Computed values

At the PBE0 level, the complex formed by Be incorporated on the Al sublattice and the H interstitial in wurtzite AlN shows an association energy (positive if bound) for (Be_Al–Hᵢ)⁰ formed from Be_Al⁻ + Hᵢ⁺ of 1.93 eV and an association energy (positive if bound) for (Be_Al–Hᵢ)²⁻ formed from Be_Al⁻ + Hᵢ⁻ of -0.48 eV.
According to HSE06, migration of the S_P–Vac_P pair in zinc-blende GaP (doubly negative) (remark: this method missed its lab check) has an energy barrier for migration in three dimensions of 3.00 eV.
At the DD-RSH-CAM level, an O vacancy defect in 2H-YCuO₂ shows a trap level E_t − E_v (2+/+) of 1.38 eV, a trap depth E_c − E_t (2+/+) of 3.63 eV, a trap level E_t − E_v (+/0) of 1.90 eV and a trap depth E_c − E_t (+/0) of 3.11 eV.
At the r²SCAN+rVV10 with HSE06 band edges level, La incorporated on the Hg sublattice in cinnabar HgTe (remark: further charges may be stable) shows a trap level E_t − E_v (+/-) of 0.90 eV and a trap depth E_c − E_t (+/-) of 0.05 eV.
According to r²SCAN, the (2 0 1) surface of Ce₂Pt₂In (P4/mbm) (top layer Pt, then Ce) has a mean tensile surface stress (τ_11 + τ_22)/2 of 0.9 N/m.
According to r²SCAN, Ba and Hf on each other's sites in BaHf(PO4)2 (C2/m) (charge: 0) has a formation energy of a close antisite pair of 4.59 eV.
According to r²SCAN with HSE06 band edges, Ta on the Sc site in wolframite-type ScTaO₄ (P2/c) has a ZPL energy for hole capture by the +1 charge state of 4.55 eV, a relaxation energy E_rel (hole capture, initial charge +1) of 0.71 eV, an average phonon energy for hole capture in charge state +1 of 89 meV, a lower bound on the Huang–Rhys factor S for hole capture in charge state +1 of 8.0, a classical barrier ΔE_b for non-radiative hole capture in the +1 charge state of 5.17 eV and an emission peak energy for radiative hole capture in charge state +1 of 3.84 eV.
At the r²SCAN+rVV10 with HSE06 band edges level, F incorporated on the S sublattice in KTbS₂ (R3̄m) (under the most favorable growth conditions for the defect) shows a defect formation energy at mid-gap of -0.37 eV.
According to DD-RSH-CAM, a native Te interstitial in Ta₆O₁₃(TeO₃)₂ (P6₃/m) (remark: further charges may be stable) has a trap level E_t − E_v (4+/2+) of 2.69 eV, a trap depth E_c − E_t (4+/2+) of 2.59 eV, a trap level E_t − E_v (2+/0) of 3.30 eV, a trap depth E_c − E_t (2+/0) of 1.99 eV, a trap level E_t − E_v (0/-) of 3.43 eV and a trap depth E_c − E_t (0/-) of 1.85 eV.
At the r²SCAN with HSE06 band edges level, N incorporated on the Se sublattice in CoPSe (Pbca) (remark: further charges may be stable) shows a trap level E_t − E_v (0/-) of 0.57 eV and a trap depth E_c − E_t (0/-) of 0.89 eV.
According to r²SCAN with HSE06 band edges, a native Zn interstitial in Ag₂Zn₃F₈ (C2/m) (under the most favorable growth conditions for the defect) (remark: further charges may be stable) has a defect formation energy at mid-gap of 2.01 eV.
According to HSE06, the H interstitial in TeO₃ (R3̄c) has a trap level E_t − E_v (+/0) of 2.89 eV and a trap depth E_c − E_t (+/0) of 0.04 eV.